Simulation summary

PBEsol ΔSCF on r²SCAN+rVV10 geometries gives a surface Ru atom (bonded to 9 Ru, and to C and Si of the adsorbate; 0.2 Å above the adsorbate-free surface's top heavy atom) beside reacted SiMe3(NHSiMe3) (split into C5H16NSi2 (on Ru) and CH3 (on Ru)) on bare (0001)-oriented ruthenium surface (surface coverage 0.99 nm⁻²) (remark: its lab check passed, but had no case like this; other products may be lower) a core-level Ru 3d5/2 binding energy (from the Fermi level, calibrated to one measured line) of 279.76 eV and a core-level Ru 3d5/2 binding-energy shift (relative to the substrate's own line) of -0.23 eV. LAK on r²SCAN geometries gives a Ga atom (bonded to 4 O; 2.58 Å from the defect) at interstitial H (charge -1; as a hydroxyl; nearest metals Zn at 2.5 Å, Ga at 2.6 Å, Zn at 2.6 Å, Ga at 2.8 Å and In at 2.8 Å) in a-InGaZnO4 obtained at a quenching rate of 270 K ps⁻¹ (remark: such values missed their lab check; a learned potential made the glass; it may ionize in a larger cell; metals trap two of the electrons, and in HSE06 such forms are almost never as stable as charge +1) a quadrupole coupling C_Q of ⁷¹Ga of -18.9 MHz. rev-vdW-DF2 gives the band of the symmetric C-H stretch of CH3 bonded to C (3 modes per cell) at the reacting site after the step N-H* + Hf(NEtMe)4 → N-Hf(NEtMe)3* + HNEtMe on α-cristobalite SiO2(101) with 4.9 NH2 per nm² (1.6 nm² cell) (remark: one of several forms of this termination; the product may have lower forms) a mean length of the stretching bonds of 1.103 Å. r²SCAN+rVV10//rev-vdW-DF2 gives the reaction TiCpCl3(g) + 7/4 Si2H6(g) → TiSi2(s) + 3/2 SiCl2(g) + 5/2 C2H4(g) + 11/4 H2(g) (remark: this method missed its lab check, putting depositions too far uphill) an electronic reaction energy of 2.85 eV, a reaction free energy with each gas at 1 bar (200 °C) of 0.42 eV, a reaction free energy with each gas at 1 bar (300 °C) of -0.09 eV and a reaction free energy with each gas at 1 bar (400 °C) of -0.60 eV. ωB97M-V//ωB97X-D3(BJ) gives the gas-phase oxidative addition MoCl4 + N2H4 → Mo(NH2)2Cl4 (remark: this method missed its lab check on activation energies; DFT didn't confirm the whole path; spin-contaminated) a transition-state enthalpy at 298 K (relative to the separated reactants, singlet path, step 1 of 2) of -39.8 kJ/mol. ωB97M-V//ωB97X-D3(BJ) predicts that gaseous TiCl3Br (name: bromotrichlorotitanium) has a change in the cation's energy on relaxing from the neutral's geometry of -0.44 eV and a change in the anion's energy on relaxing from the neutral's geometry of -0.54 eV. transition-state theory on optB88-vdW//r²SCAN+rVV10 (no better than guessing on published processes) predicts that the initial uptake of tricarbonyl(trimethylenemethane)ruthenium after the inhibitor aniline (100 Pa; a full layer wherever it stays) on bare Mo(110) versus amorphous SiO2 with 4.1 OH per nm² (precursor at 10 Pa) (remark: r2SCAN+rVV10 missed its lab check on sticking probabilities; first steps on ideal surfaces, not a film's selectivity; one patch of a glass that a learned potential made; the limits are for a further step that takes 1 s or no time; the reference surface relaxed to a lower form; the slab has a lower form; this approach missed its lab check on selectivity; uptake on Mo(110) is rough) has a lower limit of log10 of the uptake rate on Mo(110) over that on SiO2 (150 °C) of -12.8, a lower limit of log10 of the uptake rate on Mo(110) over that on SiO2 (250 °C) of -13.2, a lower limit of log10 of the uptake rate on Mo(110) over that on SiO2 (350 °C) of -13.3, a upper limit of log10 of the uptake rate on Mo(110) over that on SiO2 (150 °C) of -10.8, a upper limit of log10 of the uptake rate on Mo(110) over that on SiO2 (250 °C) of -6.9 and a upper limit of log10 of the uptake rate on Mo(110) over that on SiO2 (350 °C) of -3.9. rev-vdW-DF2//r²SCAN+rVV10 gives the reaction 1/2 O2(g) → O(surface) on O-adsorbed Pt(111) (θ = 7.5 O/nm², initially adsorbate-free surface) (simulation cell with a 0.80 nm² cross-section parallel to the surface) (remark: r2SCAN+rVV10 missed its lab check; a rebuilt layer, which a real surface needn't reach; r2SCAN+rVV10's magnetism here may be an artefact) a mean reaction energy (from zero up to this coverage) of -1.04 eV and a mean reaction energy (from 5.0 per nm² up to this coverage) of -0.85 eV. GGA-PBEsol gives tetragonal (P42/nmc) HfO2 with Mg on 6.25% of the cation sites and compensating vacancies on 3.12% of the O sites (clamped to the polar phase's (111) plane at +2% biaxial strain, in its own lowest orientation, one quasi-random Hf30Mg2O62 cell) (remark: not checked against measurements; the tetragonal cell is distorted, and is tetragonal only on average) a mean optical permittivity of 4.98. r²SCAN+rVV10 gives non-polar orthorhombic (Pbcn) Hf0.5Zr0.5O2 with Zn on 3.12% of the cation sites and compensating vacancies on 1.56% of the O sites (stress-free, one quasi-random Zr16Hf15ZnO63 cell) (remark: not checked against measurements) a shortest edge of the pseudocubic cell of 4.978 Å, a middle edge of the pseudocubic cell of 5.187 Å and a longest edge of the pseudocubic cell of 5.633 Å. B2GP-PLYP-D3(BJ)//ωB97X-D3(BJ) predicts that the gas-phase dissociative electron attachment e⁻ + ZnMeCl → ZnMe + Cl⁻ (remark: not checked against measurements) has a thermochemical threshold energy at 0 K of 1.11 eV. r²SCAN+rVV10 gives a C atom (bonded to 3 F and C; one of 2 alike) of intact adsorbed hexafluoroacetylacetone (enol) on fluorinated monoclinic HfO2(-111), with 18.3 F per nm² (coverage 0.76 per nm²) (remark: the surface is metastable, as it has a lower form; a bond of the surface opens) a shortest bond length C-F of 1.32 Å, a longest bond length C-F of 1.34 Å, a bond length C-C of 1.55 Å and a height above the adsorbate-free surface's top heavy atom of 1.8 Å. r²SCAN on r²SCAN+rVV10 geometries predicts that an F atom (in F4W; bonded to W, and to Ru of the surface) of reacted WF6 (split into F4W (on Al and Ru) and 2 × F (on Al and Ru)) on bare RuAl(110) (coverage 1.00 per nm²) (remark: other products may be lower) has a Bader charge of F (ground state) of -0.66 e, a Bader charge of F (with the core hole, counting its charge) of -0.03 e and an adsorbate's gain of Bader electrons with the core hole (which overstates the charge transfer) of 0.68. HSE06-D3(BJ)//r²SCAN+rVV10 gives the reaction Ga(C2H5)2* → GaH(C2H5)* + C2H4(g) (β-hydride elimination; the group's β H atom goes to the Ga atom that bore the alkyl) at the two atoms of one dimer (Si-Ga(C2H5)2 and Si-H) on (2×1)-reconstructed Si(001) slab with the remaining surface sites capped by H atoms (calculated in a cell of 2.36 square nanometers) (remark: not checked against measurements; the products lie above the transition state; the saddle covers only part of the step) an activation barrier (from the start of the path) of 1.49 eV and an overall barrier (largest rise from any state to a later one, desorption included) of 1.60 eV. harmonic transition-state theory on r²SCAN+rVV10//rev-vdW-DF2 gives the surface reaction TiNCl2_ads → TiNCl_ads + Cl_ads on TiN(100), N/Ti termination (remark: the same calculation in rev-vdW-DF2 missed its lab check on barriers) a log10 of the forward rate constant in s⁻¹ (200 °C) of -3.8, a log10 of the forward rate constant in s⁻¹ (300 °C) of -0.9, a log10 of the forward rate constant in s⁻¹ (400 °C) of 1.1 and a log10 of the backward rate constant in s⁻¹ (300 °C, per site at unit coverages) of 7.7. r²SCAN-D4/SMD//B3LYP-D4 gives the aqueous cleavage of the Si-O bond of Si(OSiH3)2(CH3)-OSiH3 (a cluster model of a low-k organosilicate) by water (helped by NH3) (3 further explicit waters, etchant at 1 mol/L, associative path) (remark: this method missed its lab check; the change with temperature is unreliable) a log10 of the Eyring rate per bond in s⁻¹ (80 °C, 1 mol/L of etchant) of 1.1. HSE06-D3(BJ)//r²SCAN+rVV10 gives the reaction In(TMEDA)* + 3 F* → In vacancy + InF3(TMEDA)(g) (TMEDA = tetramethylethylenediamine) at a top In atom (originally bonded to 6 F) on InF3 (01-12) surface (simulation cell with a 1.17 nm² cross-section parallel to the surface) (remark: not checked against measurements) a desorption energy of the etch product of 4.67 eV. ωB97X-D3(BJ) gives the reactant complex (RC) for Al(CH3)3 + Si(O)(OSiH3)2 → Al(OSi(CH3)(OSiH3)2)(CH3)2 (gas phase) (singlet; second reactant: a molecular model of a silanone, which is an Si=O; surface modeled: silica) an entropy at 298 K and 1 bar relative to the separated reactants of -173.9 J/(mol K), a Al-H distance (additional bond between the two reactants) of 2.09 Å, a Al-H Mayer bond order (additional bond between the two reactants) of 0.15 and a total Hirshfeld charge on the first reactant's atoms of -0.02 e. r²SCAN-D4//rev-vdW-DF2 gives solid Mo(C2HF2N)(CO)5 (C2HF2N has SMILES [C-]#[N+]C(F)F) (molecular crystal, space group P-1, 2 formula units per primitive cell, hypothetical packing copied from the Cr analogue) (remark: the same calculation in rev-vdW-DF2 missed its lab check on differences between like compounds; melting and decomposition are ignored; this method overstates metal-organics' vapor pressures, on average over tenfold; a very soft mode may overstate the entropy and pressure) a log10 of the vapor pressure in Pa (-75 °C) of -3.7, a log10 of the vapor pressure in Pa (-25 °C) of 1.0, a log10 of the vapor pressure in Pa (25 °C) of 4.0 and a sublimation temperature at a vapor pressure of 1 Torr of 265 K. r²SCAN+rVV10 predicts that the (010) 180° DW in polar Pca21-phase Hf0.5Zr0.5O2 (with the tetragonal pattern kept and the polar layers in register, cations ordered in planes that alternate along c) (remark: not checked against measurements) has a theoretical band gap (of a single domain, on the supercell's k-mesh) of 4.5 eV, a theoretical band gap (with the walls, on the supercell's k-mesh) of 4.4 eV, a valence band edge relative to a single domain's of 0.08 eV and a conduction band edge relative to a single domain's of 0.02 eV. HSE06+rVV10 on r²SCAN+rVV10 geometries gives single Ru atom on suspended single-layer 1H-MoTe2 with one V_Te in the top face (remark: not checked against measurements; from below, a trap on the path costs more to leave) a barrier to pass through the sheet from where it lands (from above) of 3.15 eV and a barrier to pass through the sheet from where it lands (from below) of 0.39 eV. GGA-PBEsol gives Fe-doped polar orthorhombic HfO2 (Pca2₁) with Fe on 6.25% of cation sites and charge-compensating vacancies on 1.56% of O sites (stress-free, one Hf30Fe2O63 SQS, monodomain, 1 = long axis, 3 = polarization direction with fluorite as the nonpolar reference) (remark: not checked against measurements) an elastic constant C44 of 79 GPa, an elastic constant C55 of 75 GPa and an elastic constant C66 of 116 GPa. RPBE//r²SCAN+rVV10 gives the reaction TaCl5 → TaCl4* + Cl* on bare Cu(111) (0.88 nm² cell) (remark: not checked against measurements) a reaction energy (from the separated reactants to the adsorbed products, with the surface annealed) of 0.60 eV. r²SCAN on r²SCAN+rVV10 geometries gives an O atom (bonded to C, and to Al of the surface) of intact adsorbed CF3COOH on clean α-Al2O3(0001) surface (surface coverage 0.73 nm⁻²) (remark: at best metastable, as a reacted form is lower; a bond of the surface opens) a Bader charge of O (ground state) of -1.33 e, a Bader charge of O (with the core hole, counting its charge) of -0.74 e and an adsorbate's gain of Bader electrons with the core hole (which overstates the charge transfer) of 0.24.